Computed values

compound; space group; system; theory; result
Sc2InC; R-3m; -; r2SCAN; "bulk resistivity × MFP, basal plane 18.25 10⁻¹⁶ Ω m²; ρλ along the c-axis 255.5 10⁻¹⁶ Ω m²"
tetragonal Ga₂AlP₂As; I4̄m2; (001) in-plane biaxial strain of -2.25%, no out-of-plane cell relaxation; r2SCAN+D3(BJ); calculated smallest direct gap 2.010 eV
tetragonal Rb₂CdF₂Br₂; I4/mmm; constrained to the Rb₂CdF₂Cl₂ lattice; WC; calculated smallest direct gap 3.212 eV
cubic Ba₄PoTe₃; Pm3̄m; -; HSE06; bulk modulus K 29 GPa
trigonal PbRuTeO₆; P312; -; PBEsol; "single-crystal elastic constant C44 41.09 GPa; largest atomic spin magnetic moment 1.181 μB; Hill-averaged Poisson ratio 0.307; aggregate compressional wave velocity V_P 4.795 km/s; isotropic aggregate V_S 2.530 km/s; Debye temperature (elastic) 348.2 K"
CdGeSe2; P4/mmm; -; SevenNet-0 (machine-learned potential); "single-crystal elastic constant C44 24.61 GPa; Hill-averaged Poisson ratio 0.265; aggregate compressional wave velocity V_P 4.064 km/s; isotropic aggregate V_S 2.297 km/s; Debye temperature (elastic) 266.8 K"
monoclinic K₂AlGaS₄; C2; -; PBEsol+SOC; conduction-band effective mass 0.34 m₀
In4Bi3Sb; P-43m; -; HSE06; atomic volume 37.5 A^3/atom